Calculated properties

At the HISS level, N on O's site in amorphous In-Ga-Zn oxide (In:Ga:Zn = 5:1:6) (at an O site originally bonded to Ga at 1.84 Å, In at 2.06 Å, In at 2.16 Å, Fermi level at the conduction band minimum, against ½N2 and ½O2) (remark: a learned potential made the glass; not checked against measurements, and a related check on crystals missed; one site in one model) shows a formation energy at charge +1 of 6.41 eV and a formation energy at charge -1 of 3.70 eV. At the DD-PBE0 on HSE06 geometries level, interstitial P in indium monophosphide (InP) (charge 0, spin 1/2, about Cs symmetry, nucleus: P with 4 In at 2.53 to 2.56 Å, 4.93 Å from the atom with the most spin, mean of 2 alike) shows a net spin within the atom's Voronoi cell of 0.029 electrons. At the r²SCAN+rVV10 level, the reaction OH(surface) + HF(g) → F(surface) + H2O(g) on OH-covered am-SiO2 in a rearranged geometry, with 4.1 × 10¹⁴ OH/cm² replaced by F (lateral cell area of 1.45 nm²) (remark: not checked against measurements; a rebuilt layer, which a real surface needn't reach; one patch of a glass that a learned potential made) shows a coverage-averaged reaction energy, 0 → this coverage of -0.34 eV and a mean energy change of the reaction on going from 2.8 nm⁻² to this coverage of -0.30 eV. At the scalar-relativistic PBE0 level, a single gas-phase pair of neutral S and Zr atoms (ΔE = E_pair − ΣE_atom, lowest electronic state identified) (remark: not checked against measurements) shows an interatomic potential at 0.2 Å of 11600.1 eV, an interatomic potential at 0.25 Å of 7098.6 eV, an interatomic potential at 0.3 Å of 4639.6 eV, an interatomic potential at 0.35 Å of 3215.4 eV, an interatomic potential at 0.4 Å of 2319.5 eV and an interatomic potential at 0.45 Å of 1666.6 eV. According to r²SCAN ΔSCF on HSE06 geometries, an O atom (bonded to 2 Zn at 1.94 to 2.11 Å and 2 In at 2.17 to 2.20 Å; 7.0 Å into the amorphous In3GaZn2O8 from the interface) in a stack of a-Al2O3-coated a-In3GaZn2O8 (remark: atoms' shifts narrowly missed their lab check; one small model of the interface) has a core-level shift (CLS) of O 1s from its mean binding energy at interior sites of the amorphous In3GaZn2O8 of -0.15 eV. At the RPBE//r²SCAN+rVV10 level, the etch step *NbBr + *Br → NbBr2(g) (the Nb is an adatom, and takes Br from the terrace) on Nb(110) + 3.3 Br nm⁻² (terrace) (lateral cell area of 1.23 nm²) (remark: not checked against measurements; the open-shell product is less sure) shows an overall energy barrier, desorption included (largest energy rise from any state to any later state) of 3.87 eV. According to r²SCAN ΔSCF on r²SCAN+rVV10 geometries, a surface Ir atom (bonded to 9 Ir, and to C of the adsorbate; 0.1 Å above the adsorbate-free surface's top heavy atom) beside intact adsorbed (1,3-cyclohexadiene)(methylcyclopentadienyl)iridium on bare Ir(111) (coverage 0.98 per nm²) (remark: its lab check passed, but had no case like this; partly dissociated, with a bond stretched by over 18%) has an Ir 4f7/2 core-level binding energy relative to E_F (calibrated against one experimental peak) of 60.54 eV, an Ir 4f7/2 core-level shift with respect to the substrate line of -0.27 eV, an initial-state part of BE(Ir 4f7/2) − BE(substrate Ir 4f7/2) of -0.38 eV and a final-state contribution to the Ir 4f7/2 core-level shift relative to the substrate peak of 0.11 eV. According to DFT (PBEsol), nickel incorporated on the aluminum sublattice at the Σ5 (310) symmetric tilt grain boundary about [001] in CsCl-type RuAl (1.18 solutes per nm² of boundary) (remark: the functionals differ on the solute's moment) has a μ(Ni solute) of 0.00 μB. According to rev-vdW-DF2, the band of the symmetric B-H stretch of BH2 bonded to two Ge (one mode per cell) at the reacting site after the step BH3(g) → BH2* + H* (at the two atoms of one dimer (bare Ge and bare Ge)) on bare Si(001)-2×1 (lateral cell size 2.4 nm²) (remark: the product may have lower forms) has an ω_harm of 2456 cm-1. At the RPBE//rev-vdW-DF2 level, *BH2N(C(CH3)(NCH3))(CH3) → *BHN(C(CH3)(NCH3))(CH3) + *H over Co(0001) shows a forward barrier E_a,fwd, referenced to the adsorbed reactant of 0.63 eV and an E_TS relative to the gas-phase reactant of 0.09 eV. According to rev-vdW-DF2, the reaction Ru(tmm)(CO)3* + O* → Ru(tmm)(CO)2* + CO2* on Ru(0001) precovered with 5.0 O per nm² (1.59 nm² cell, tmm: trimethylenemethane) (remark: this method missed its lab check on clean surfaces' barriers; the clean surface's cell may differ in width; the clean surface's value is doubtful) has a change in transition-state energy from the clean surface, with both energies relative to the gas of 1.20 eV. At the transition-state theory on r²SCAN+rVV10 level, the reaction Hf(NMe2)4 → HfC8H24N4(H)* (in which the surface's O-H bond parts, with what it took from the surface in brackets; Hf(NMe2)4 = tetrakis(dimethylamido)hafnium) at a full inhibitor layer of trimethoxy(phenyl)silane (bound by SiPh(OMe)3 + H* → SiC8H11O2* + CH4O; 2.5 per nm²), less one molecule per cell, on amorphous HfO2 with 6.7 OH per nm² (1.19 nm² cell, gas at 10 Pa) (remark: not checked against measurements; one patch of a glass that a learned potential made; the reference layer relaxed to a lower form; with estimated vibrations) shows a log10 of the prefactor of the reaction from the adsorbed state in s⁻¹ at 250 °C of 9.9 and a log10 of the first-order rate constant for reaction of the adsorbed species, in s⁻¹, at 250 °C of 6.0. According to RPBE on r²SCAN+rVV10 geometries, one Ir atom on free-standing monolayer 1T-PtSe2 with one Pt vacancy (remark: the same calculation in r2SCAN+rVV10 missed its lab check; the highest hop lies on one face, not in the crossing) has an E_TS (through-sheet penetration, free atom = 0) of -4.86 eV and an energy at the through-sheet saddle point with respect to an adatom on the defect-free sheet of -1.70 eV. According to LAK on r²SCAN geometries, an O atom (bonded to 2 In and 1 Zn; 3.31 Å from the defect) at interstitial H (charge -1; as a hydroxyl; nearest metals Ga at 2.4 Å, In at 2.6 Å, In at 2.7 Å, Zn at 3.3 Å and In at 3.6 Å) in amorphous InGaZnO_x (In/Ga/Zn molar ratio 3/1/2) (remark: such values missed their lab check; a learned potential made the glass; it may ionize in a larger cell; metals trap two of the electrons, and in HSE06 such forms are almost never as stable as charge +1) has a ¹⁷O quadrupolar coupling constant C_Q of 3.79 MHz. At the HSE06 ΔSCF level, an Al atom (bonded to 6 O at 1.86 to 1.98 Å; 1.7 Å into the amorphous Al2O3 from the interface at the Ga face (0001) of Al0.25Ga0.75N) in a stack of Al2O3-covered Al0.25Ga0.75N(0001) (remark: atoms' shifts narrowly missed their lab check; one small model of the interface; the glass has partly ordered; the frozen core made Al's shifts 12% off in test molecules; includes this model's interface dipole) shows a core-level shift (CLS) of Al 2p from its mean binding energy at interior sites of the Al0.25Ga0.75N of 0.78 eV. At the r²SCAN ΔSCF level, an O atom (neighbours Ga at 1.87 Å (which has 4 O), Zn at 1.95 Å (4 O), In at 2.15 Å (6 O), In at 2.24 Å (6 O)) in amorphous InGaZnO_x (In/Ga/Zn molar ratio 1/3/2) (no defects, quench #2) (remark: not checked against measurements; a learned potential made the glass) shows an O 1s binding energy relative to the average for oxygen in the defect-free film of 0.21 eV. At the HSE06-D3(BJ)//r²SCAN+rVV10 level, (cyclopentadienyl)tris(dimethylamido)hafnium adsorbed on a full inhibitor layer of butyltrihydroxysilane (bound by Si(nBu)(OH)3 + NH2* → SiC4H11O3* + NH3; 3.4 per nm²), less one molecule per cell, on amorphous Si3N4 with surface densities of 4.3 NH2 and 4.3 NH per nm² (lateral cell area: 1.16 nm²) (remark: not checked against measurements; one patch of a glass that a learned potential made; the reference layer relaxed to a lower form; the slab has a lower form) shows a molecular ΔE_ads (negative for binding) of -1.16 eV. At the HISS level, the H_O defect, a single H in place of O, in a-In2O3 (site-averaged value) (remark: a learned potential made the glass; not checked against measurements) shows a reaction energy per H for filling the vacancy from H2 gas (negative = favorable), charge state 0 when empty and +1 when filled, Fermi level at the CBM of -0.63 eV and a reaction energy per H for filling the vacancy from H2 gas (negative = favorable), charge state +2 when empty and +1 when filled, Fermi level at the CBM of -0.21 eV. At the DFT (PBEsol) level, Hf0.5Zr0.5O2:Gd (Pca2₁, 6.25% cation-site substitution, 1.56% of O sites vacant for charge balance) (one Hf15Zr15Gd2O63 quasi-random supercell as a single-domain (001) film, equibiaxial strain of -2%, Voigt axes set with 1 on the long axis and 3 on the polarization vector counted from the fluorite structure) (remark: not checked against measurements) shows an elastic stiffness constant C44 of 83 GPa, an elastic stiffness constant C55 of 85 GPa and an elastic stiffness constant C66 of 126 GPa. According to DD-PBE0, one Cl atom replacing one O atom in amorphous In-Ga-Zn oxide (In:Ga:Zn atomic ratio 5:1:3) (O site with d(O–Ga) = 1.79 Å, d(O–Zn) = 1.88 Å, d(O–In) = 2.10 Å in the defect-free cell) (remark: a learned potential made the glass; not checked against measurements; one site in one model) has a (+/-) CTL below the CBM of -0.69 eV. At the TASK on r²SCAN geometries level, InAs (F-43m) with Ge on 6.25% of the As sites (1.1×10²¹ cm⁻³) (periodic array of neutral dopants, at the undoped r2SCAN+rVV10 lattice, no spin-orbit coupling) (remark: not checked against measurements) shows a distance of E_F below the VB edge of 0.254 eV and a depth of E_F below the CB edge of 0.876 eV. According to scalar-relativistic LDA, a single gas-phase pair of neutral Ni and Ru atoms (vs. E_cm, classical scattering on the repulsive part of V(r), lowest state found) (remark: not checked against measurements) has a momentum transfer cross-section σ_mt at a collision energy of 100 eV of 3.69 Å², a momentum transfer cross-section σ_mt at a collision energy of 300 eV of 2.40 Å², a momentum transfer cross-section σ_mt at a collision energy of 1000 eV of 1.37 Å² and a momentum transfer cross-section σ_mt at a collision energy of 3000 eV of 0.750 Å². According to LAK on r²SCAN geometries, an In atom (neighbours O at 2.05, 2.09, 2.12, 2.18 and 2.19 Å; nearest metal In at 3.08 Å; 2.38 Å from the defect) at an O vacancy (charge +2; the missing O was bonded to 2 In, 1 Ga and 1 Zn; nearest metals In at 2.4 Å, In at 2.5 Å, Zn at 2.5 Å, Ga at 2.9 Å and Ga at 3.4 Å) in non-crystalline InGaZnO4 formed by cooling at 3 kelvin per picosecond (remark: such values missed their lab check, which had only other elements; a learned potential made the glass) has a ¹¹⁵In C_Q of 351 MHz and a quadrupolar asymmetry parameter η_Q of 0.69. According to r²SCAN+rVV10, a lone Cu adatom on an Sb-doped Cu(100) surface (1/4 of top-layer sites substituted) (remark: the adatom is metastable, as it's lower once it enters or rearranges the surface; the added element's arrangement is assumed) has an energy change upon incorporation by exchange with a surface atom of -0.892 eV.